| compound | symmetry | case | theory | remark | result |
|---|---|---|---|---|---|
| ordered ZnTe0.5Se0.5 | P-4m2, tetragonal | neutral Te monovacancy, 32-atom supercell, referenced to the pure elements | PBE+D3(BJ) | doubtful: it includes the strain energy of another functional's geometry | formation energy E_f 2.80 eV |
| Ga3PAsSb | P3m1, trigonal | (11-20) slab, slab thickness = 6.1 Å | PBEsol+D3 | - | calculated min. direct gap 0.307 eV |